DFT results

Calculations on hexagonal Sn3Pd3Mg2 (space group P6_3/mcm, hexagonal) with HSE06 (remark: doubtful: it includes the strain energy of another functional's geometry) yield a formation energy per atom of -0.59 eV/atom.

Calculations on a neutral Ga-on-P antisite defect (site 1 of 6) in rhombohedral Ga7P6As (space group R3m, rhombohedral) (supercell size: 42 atoms, reference: pure elements) with r²SCAN yield a defect formation enthalpy ΔHf of 2.83 eV.

Calculations on an ultrathin sheet of monoclinic ZnSn4MgO6 (space group Cm, monoclinic) (2-layer slab) with HISS (remark: doubtful) yield a valence band maximum below the vacuum level of 5.38 eV.

Calculations on Cr on the Hf site in 1T-hafnium disulfide (space group P-3m1, trigonal) (1 out of 9) with optB86b-vdW+U (remark: doubtful: the moment doesn't fit the electron count, so bands are partly filled on this k-mesh) yield a M_tot per cell of 2.914 μ_B and a maximum atom-resolved spin moment of 3.098 μ_B.